## Fe11Si (space group Cmmm), spins ferromagnetic
GGA-PBEsol results
ΔHf: -0.12 eV atom⁻¹

## MoPt3 (space group No. 59)
HSE06 results
electronic DOS in a window of about ±0.2 eV centered on the Fermi energy: 0.535 states/eV per atom
Voigt–Reuss–Hill shear modulus: 109.3 GPa
Hill-averaged Young's modulus: 292.5 GPa
Poisson's ratio (Hill): 0.338
polycrystalline longitudinal elastic wave velocity vl: 4.867 km/s
speed of sound (shear waves, polycrystal): 2.408 km/s

## CoNiO4Zn (space group No. 74)
GGA-PBEsol results
net spin moment: 0.14 μ_B/atom

## AgIr6Ni (space group No. 123)
GGA-PBEsol results
ΔHf: 0.30 eV atom⁻¹